MS-B86bl run on ordered Zr0.5Ti0.5Te2 (No. 10), Ni-on-Ti substitution (NiTi), 1/4 substitution (remark: doubtful: it includes the strain energy of another functional's geometry) finished: ΔE_sub = 2.43 eV
r2SCAN run on BeZn3Se4 (No. 215), Te-on-Se substitution (TeSe), 1/16 substitution finished: ΔE_sub = 0.83 eV
mBEEF run on FeIr6Pt (No. 123), Ag-on-Ir substitution (AgIr) (next to 2 Fe, 8 Ir and 2 Pt), 1/24 substitution (remark: doubtful: it includes the strain energy of another functional's geometry) finished: ΔE_sub = 1.10 eV
r2SCAN run on TlSe-type In0.5Ga0.5Te, Ge-on-Ga substitution (GeGa), 1/8 substitution finished: ΔE_sub = 1.23 eV
rVV10 run on HfVS4 (No. 164), Ti-on-vanadium substitution (Ti_V), 1/6 substitution (remark: doubtful: the cell isn't fully relaxed) finished: ΔE_sub = -1.55 eV
HSE06 run on CuInHfSe4 (No. 74), Cd-on-Cu substitution (CdCu), 1/4 substitution (remark: doubtful: it includes the strain energy of another functional's geometry) finished: ΔE_sub = 0.05 eV
PBEsol run on SrPt2GaAl (No. 119), Co-on-Pt substitution (CoPt), 1/10 substitution finished: ΔE_sub = 1.89 eV
mBEEF run on MgSiO3 post-perovskite, Br-on-O substitution (BrO) (site 2 of 2), 1/36 substitution (remark: doubtful: it includes the strain energy of another functional's geometry) finished: ΔE_sub = 11.29 eV
mBEEF run on SnPt3S5Te3 (No. 1), Se-on-Te substitution (SeTe) (site 3 of 3), 1/6 substitution (remark: doubtful: it includes the strain energy of another functional's geometry) finished: ΔE_sub = -0.02 eV
PBEsol+D3(BJ) run on CuAlSTe (No. 24), N-on-S substitution (NS), 1/8 substitution (remark: doubtful: it includes the strain energy of another functional's geometry) finished: ΔE_sub = 1.38 eV
PET-OMat-S (machine-learned potential) run on Mg4Au2Ag3 (No. 164), Cd-on-Ag substitution (CdAg) (14-fold site), 1/12 substitution finished: ΔE_sub = 0.05 eV
PET-OMat-S (machine-learned potential) run on rock-salt CeSb, Pb-on-Sb substitution (PbSb), 1/16 substitution finished: ΔE_sub = 1.47 eV